Calculated properties

H/Si(110) with one H atop every surface Si atom, recoil ejection of H from the surface, kick 50° from the outward normal at a random open azimuth to the outermost H, which has 1 H-Si bond to the surface, 1.25 nm² cell at 0 K / PBEsol on r2SCAN geometries (remark: the same calculation in r2SCAN missed its lab check on differences between elements' cohesive energies) / E_removal (neutral H to infinite separation, unrelaxed): 3.49 eV
alpha-Al2O3 in R-3c, defect pair of carbon at the oxygen position and yttrium at the aluminum position, charge -1, spin 1/2, about C1 symmetry, nucleus: Al with 5 O at 1.85 to 2.04 Å and 1 C at 1.91 Å, 1.91 Å from the atom with the most spin / HSE / ²⁷Al quadrupolar coupling constant: -14.5 MHz / ηQ: 0.35 / N↑ − N↓ in the atom's Voronoi cell: 0.011 electrons / spin-up minus spin-down s occupation in the atom's PAW sphere: -0.004 electrons / p-orbital spin population in the atom's PAW sphere: -0.001 electrons / d-orbital spin population in the atom's PAW sphere: 0.005 electrons
o-HfO2 in Pca21, lanthanum at the hafnium position, charge +1, spin 1, about C1 symmetry, nucleus: O with 2 Hf at 2.02 to 2.13 Å, 1 O at 2.29 Å and 1 La at 2.49 Å, 2.29 Å from the atom with the most spin / PBEsol on HSE06 geometries (remark: a lower, rearranged state exists; the defect's images may have set the spin's place; the electron may be partly the host's own) / isotropic hyperfine parameter a for ¹⁷O: -14.1 MHz / anisotropic part b of the ¹⁷O hyperfine interaction (A∥ = a_iso + 2b): -26.4 MHz / ¹⁷O quadrupole coupling constant: -5.11 MHz / N↑ − N↓ in the atom's Voronoi cell: 0.344 electrons
a-InGaZnO (In:Ga:Zn = 2:3:1), Ga atom (bonded to 4 O; 3.25 Å from the defect) at an O vacancy with one H 6.0 Å away (charge -1; as H on metal; the missing O was bonded to 1 In and 2 Ga; the metals nearest to the vacant site are In at 2.0 Å, Zn at 2.3 Å, Ga at 2.5 Å, Ga at 3.0 Å and In at 3.1 Å) / r²SCAN (remark: not checked against measurements; a learned potential made the glass; it may ionize in a larger cell; metals trap two of the electrons, and in HSE06 such forms are almost never as stable as charge +1; without the cell's charged background, about 0.2 eV higher per unit of positive charge; with the core hole its sign may differ) / initial-state ΔBE(Ga 1s) vs. the Ga mean in the defect-free film: -0.22 eV / Ga 1s binding energy shift without final-state effects, relative to the same atom in the absence of the defect: -0.05 eV